First-principles data

Crystal & System & Method & Remark & Lower limit of log10 of the uptake rate on Mo(110) over that on fluorinated SiO2 (250 °C) & Lower limit of log10 of the uptake rate on Mo(110) over that on fluorinated SiO2 (400 °C) & Lower limit of log10 of the uptake rate on Mo(110) over that on fluorinated SiO2 (550 °C) & Upper limit of log10 of the uptake rate on Mo(110) over that on fluorinated SiO2 (250 °C) & Upper limit of log10 of the uptake rate on Mo(110) over that on fluorinated SiO2 (400 °C) & Upper limit of log10 of the uptake rate on Mo(110) over that on fluorinated SiO2 (550 °C) \\
\hline
bare Mo(110) versus amorphous SiO2 with 4.1 F per nm² & initial uptake of MoCl5 after the inhibitor (dimethylamino)trimethylsilane (100 Pa; a layer with a one-molecule gap in each cell wherever it stays), p$_{precursor}$ = 10 Pa & transition-state theory on optB88-vdW//r²SCAN+rVV10 (no better than guessing on published processes) & r2SCAN+rVV10 missed its lab check on sticking probabilities; first steps on ideal surfaces, not a film's selectivity; one patch of a glass that a learned potential made; the limits are for a further step that takes 1 s or no time; the slab has a lower form; this approach missed its lab check on selectivity; uptake on Mo(110) may be too high; uptake on fluorinated SiO2 is rough & 9.8 & 8.8 & 8.0 & 13.0 & 14.1 & 14.9 \\